- RuOF* → RuO* + F* on Ru(0001) already carrying 5.9 × 10¹⁴ N adatoms/cm², A = 1.02 nm²: optB88-vdW//rev-vdW-DF2 (remark: the same calculation in rev-vdW-DF2 missed its lab check on clean surfaces' barriers; the barrier may be too high, as the path starts above the reactants' lowest state) barrier height from the adsorbed reactant to the transition state 1.03 eV, reverse E$_a$ relative to isolated adsorbed products 1.21 eV, change in transition-state energy from the clean surface, with both energies relative to the gas 1.23 eV